{"formula": "CuPdO2", "sg": "Pmmm", "xc": "r²SCAN", "calculated energy band gap [eV]": 0.0}